DFT results

- Al2 Ca1 Si2 (11-20) surface (P-3m1), 6.2 Å film: PBE+D4 work function 4.16 eV
- Bi1 Sb1 Te3, neutral bismuth-on-tellurium antisite defect (next to 3 Bi and 3 Sb) in a sheet, 20-atom cell: PBE+D3(BJ) work function 4.99 eV
- Al1 Ni1 Ru1 Ti1 (110) surface (P4mm), 4.3 Å film: DFT-r2SCAN work function 4.60 eV
- Ba1 Ir2 P2 (101) surface (I4/mmm), 11.3 Å film: DFT-PBEsol work function 4.08 eV
- rock-salt YSe (001) surface, 17.1 Å film: DFT-PBE work function 2.79 eV
- Co1 Cu1 Ge2 (100) surface (Pmn2$_1$), 8.7 Å film: DFT-PBEsol work function 4.66 eV
- C, substitutional boron atom in a sheet, under +2% of biaxial strain in its plane, 3.12% B: DFT-HSE06 work function 5.27 eV
- B2 Fe1 Ni1 (010) surface (Pmc2$_1$), 3.9 Å film: DFT-PBEsol (remark: doubtful) work function 5.35 eV
- Pb2 S3 Se3 Sn2 (C2/m), freestanding sheet, 2 layers: rVV10 work function 5.70 eV
- P1 Ti1 (11-20) surface (P6$_3$/mmc), 5.2 Å film: DFT (LDA) work function 4.61 eV
- Co2 Si2 Ti1 V1 (010) surface (P2$_1$/m), 7.3 Å film: DFT-PBEsol work function 4.62 eV
- AgCrTe2 (P-3m1), (11-20) surface, 8.3 Å film: DFT-PBEsol work function 4.81 eV
- YNi2Si2 (I4/mmm), (100) surface, 3.9 Å film: DFT-PBE work function 4.33 eV
- F1 Li2 O2 V1, thin film exposing the (100) face, about 9 Å thick (on the ordered crystal's own axes): DFT (LDA) work function 3.23 eV
- As1 Nb1 P1 Ta1 (100) surface (Imm2), 10.2 Å film: DFT (LDA) work function 4.93 eV
- Pd4Au3Ag2In3 (Imm2), (010) surface, 6.3 Å film: vdW-DF-cx work function 4.34 eV
- ordered PdGe$_{0.5}$Si$_{0.5}$ (100) surface (Pmn2$_1$), 3.4 Å film: DFT-PBEsol work function 4.77 eV
- PtNiSi2 (P4mm), (110) surface, 6.9 Å film: vdW-DF2 work function 4.93 eV
- CsCl-type RhAl (110) surface, 6.4 Å film: DFT-PBE work function 4.75 eV
- NiAs-type NiS (10-10) surface, 5.9 Å film: vdW-DF-C09 work function 5.33 eV
- Co1 Fe1 Sc1 Ta1 (110) surface (P4mm), 4.3 Å film: DFT-r2SCAN (remark: doubtful) work function 3.97 eV
- WMoO6 (Amm2), sheet, 2 layers: DFT-r2SCAN (remark: doubtful) work function 8.97 eV
- eta-AuSn$_4$ (001) surface (Ccce), 13.0 Å film: DFT-PBEsol work function 4.30 eV
- GaAl (C2/m), (100) surface, 18.9 Å film: DFT-PBEsol work function 4.16 eV
- Cd1 Ir4 (10-11) surface (R-3m), 4.7 Å film: DFT-r2SCAN work function 4.98 eV
- CoWP (Pnma), (001) surface, 6.7 Å film: DFT-PBEsol work function 4.33 eV
- WP (I41md), (100) surface, 6.4 Å film: DFT-PBEsol work function 4.96 eV
- Au1 Bi2, thin film exposing the (111) face, about 8 Å thick: RPBE work function 3.65 eV
- ordered W$_{0.5}$Mo$_{0.5}$O$_2$ (100) surface (Cmmm), 3.5 Å film: DFT-PBEsol work function 5.77 eV
- hexagonal RhB (10-10) surface, 8.7 Å film: DFT-PBEsol work function 4.42 eV
- ordered Zn$_{0.5}$Cd$_{0.5}$O (110) surface (P4/mmm), 9.2 Å film: PBEsol+D4 work function 4.73 eV
- Al3 Sn1 (100) surface (I4/mmm), 4.3 Å film: DFT-PBEsol work function 4.48 eV